DFT results

When a shorted capacitor of tetragonal (P4mm) BaTiO3 (001) between Ni-ended NiAl(001) electrodes (16 cation planes thick, ending in TiO2 below and BaO above, CsCl-type NiAl strained to fit the film, abrupt single-domain model, polarized toward the top interface, reached by spontaneous reversal from the opposite polarity, at the interface that the polarization points away from) is calculated with r²SCAN+rVV10 (remark: not checked against measurements), the areal number density of film O to electrode Ni contacts is 12.7 per nm², the smallest interatomic separation between film-side O and electrode-side Ni is 1.89 angstrom, the average O(film)–Ni(electrode) contact distance is 1.89 angstrom, the areal number density of film Ti to electrode Ni contacts is 25.4 per nm², the smallest interatomic separation between film-side Ti and electrode-side Ni is 2.82 angstrom and the average Ti(film)–Ni(electrode) contact distance is 2.82 angstrom.